compound, space group, system, functional, optical absorption threshold at 10 per micron [eV], R at 589 nm [%], index of refraction n for 589 nm light, imaginary part of the refractive index at 589 nm, index of refraction n for 193 nm light, imaginary part of the refractive index at 193 nm, experiment
Na2LiAu3C6, R32, -, LAK, 2.717, 17.28, 2.423, 0.001, 1.282, 0.726, -
Ca2TeSe2, I4/mmm, -, LDA, 1.775, 35.00, 3.751, 0.714, 1.504, 1.827, -
In3GaAl2As6, Cm, -, HSE06, 2.549, 30.50, 3.455, 0.198, 1.884, 2.655, -
CoPS, Pca2_1, -, mBEEF, 2.203, 45.29, 5.104, 0.251, 1.996, 2.127, -
Cu2SiSe3, Cc, -, r2SCAN, 1.526, 30.92, 3.298, 0.790, 2.448, 1.782, -
chalcopyrite-type CuPN2, -, (001) plane strained biaxially by +1.2%, PBEsol, 3.005, 23.17, 2.856, 0.023, 2.347, 0.796, -
antimonselite (Sb2Se3), -, -, rev-vdW-DF2, 1.159, 55.64, 5.072, 2.977, 0.960, 1.563, "refractive index 4.939 (at 800 nm, crystalline state, ellipsometry)"
WSI4, P-1, -, HSE06+D3(BJ), 1.388, 27.87, 2.732, 1.106, 1.770, 1.296, -
MoS2, P-6m2, -, r2SCANh, 2.341, 35.06, 3.903, 0.024, 2.359, 2.442, "MoS2 (hexagonal, P63/mmc): refractive index 4.7 (at 589 nm, single value for anisotropic crystal)"
Al4GeO4, Cmc2_1, -, r2SCAN, 4.105, 12.81, 2.115, 0.000, 1.756, 1.182, -
Cu2SnZnO4, P2/m, at 16 gigapascals, PBEsol, 2.736, 22.64, 2.812, 0.089, 1.796, 0.805, -
Lu2O3, Cmcm, (010) plane strained biaxially by -1%, PBEsol, 3.748, 16.09, 2.340, 0.000, 2.763, 0.829, "unstrained Lu2O3 (Ia-3): refractive index 1.93 (ceramic, at 532 nm)"
Cs2LiAgBr2Cl2, Pmm2, -, CAM-B3LYP, 7.945, 5.828, 1.636, 0.000, 1.796, 0.000, -
KRuF6, R-3, -, SOGGA, 3.328, 10.24, 1.941, 0.000, 2.270, 0.518, -
Na2AlH5, P4/mmm, (110) plane strained biaxially by +2.4%, DD-PBE0, 7.162, 5.564, 1.617, 0.000, 2.013, 0.024, -
Y2Sc2InN5, C2/m, -, r2SCAN, 2.336, 29.85, 3.394, 0.212, 2.424, 1.612, -
orthorhombic CsPbBr3, Pnma, -2.4% uniaxial strain along [010], r2SCAN, 4.208, 12.53, 2.096, 0.000, 1.260, 1.483, -
POCl3, Pmn2_1, -, HSE06+D3, 7.547, 4.813, 1.562, 0.000, 1.821, 0.004, -
CsNbN2, Fd-3m, -, TASK, 2.682, 21.22, 2.708, 0.001, 2.100, 0.697, -
massicot (PbO), -, uniaxially strained by +1% along [010], HSE06, 3.509, 18.19, 2.487, 0.000, 1.895, 1.471, "unstrained PbO (massicot, Pbcm): refractive index 2.51 (at 589 nm)"
stannite-type Ag2ZnSnS4, -, -, r2SCAN, 2.410, 21.46, 2.661, 0.385, 2.579, 1.675, -
BiF3, P6_3/mmc, at 5 gigapascals, HSE06, 6.956, 8.298, 1.809, 0.000, 2.324, 0.000, "BiF3 (cubic, Fm-3m) at ambient pressure: refractive index 1.74 (at 589 nm)"
Ca2MgSi2O7, P-42_1m, -, DD-PBE0, 8.987, 4.879, 1.567, 0.000, 1.679, 0.000, "refractive index 1.63 (akermanite, at 589 nm, single value for birefringent crystal)"
Cd3GeS3Te, Amm2, lattice parameters set to Cd3SnS3Te values, r2SCAN, 1.672, 39.64, 3.428, 1.763, 1.442, 1.537, -
K4NaLiB2P4, Cm, at 1 gigapascals, r2SCAN, 2.652, 20.67, 2.667, 0.000, 1.755, 1.211, -
InGa4AlAs6, Pmm2, lattice parameters set to InGa4AlP6 values, r2SCAN, 2.660, 32.56, 3.656, 0.086, 1.817, 2.844, -
velikite (Cu2HgSnS4), -, at 8 gigapascals, evGW@r2SCAN, 1.746, 30.45, 3.119, 0.986, 2.153, 1.715, -
Sr2HfTiO6, P4/mmm, at 5 gigapascals, GW (G0W0 from r2SCAN), 5.053, 12.19, 2.073, 0.000, 1.953, 1.007, -
Mg2Cd6S7Se, P3m1, -, r2SCAN, 3.405, 18.25, 2.486, 0.106, 2.501, 1.244, -
K2Li4SbAs, Pmm2, (001) plane strained biaxially by +1.5%, PBEsol, 2.095, 32.56, 3.588, 0.483, 0.765, 1.442, -
LaBiIn2O6, Pmn2_1, (010) plane strained biaxially by +1%, DD-PBE0, 4.589, 15.75, 2.316, 0.000, 2.558, 1.274, -
CsCl-type SrTe, Pm-3m, at 1 GPa, rMGGAC, 2.506, 23.43, 2.876, 0.013, 1.656, 2.000, SrTe (Fm-3m) at ambient pressure: refractive index 2.408 (at 589 nm)